Simulation summary

A sheet of As2Se3 [C2/m] (1 layer) was studied in PET-OMat-S+D3(BJ) (machine-learned potential), where its energy of cleavage equals 0.48 J/m². Within PBE+D3(BJ), a 2D sheet of Sb2STe2 [R3m, #160] (3-layer-thick film) is found to have an energy of cleavage of 0.59 J/m².